Calculations on a Cr-for-Ga substitution in Y₄Ga₂O₉ (#14) with HSE06 yield an E(0/-1) - E_VBM of 4.34 eV, an E_CBM - E(0/-1) of 1.00 eV, an E(-1/-2) - E_VBM of 4.48 eV, an E_CBM - E(-1/-2) of 0.86 eV, an E(-2/-3) - E_VBM of 5.08 eV and an E_CBM - E(-2/-3) of 0.25 eV.
With HSE06, we obtain for N on O's site in BaTe4O9 (C2/c) (site 8f at 0.01 0.5 0.06) (remark: further charges may be stable) an E(+3/-1) - E_VBM of 1.26 eV and an E_CBM - E(+3/-1) of 3.04 eV.
With r2SCAN+rVV10 with HSE06 band edges, we obtain for a Li-for-Zn substitution in CsTmZnTe₃ (#63) (remark: 4f levels left out) an E(0/-1) - E_VBM of 0.05 eV and an E_CBM - E(0/-1) of 2.04 eV.
Calculations on an O monovacancy in Ag₂Ti₄O₉ (#12) (atomic position 4i: 0.48, 0, 0.14) with HSE06 yield an E(+2/0) - E_VBM of 1.72 eV, an E_CBM - E(+2/0) of 1.46 eV, an E(0/-1) - E_VBM of 2.53 eV and an E_CBM - E(0/-1) of 0.64 eV.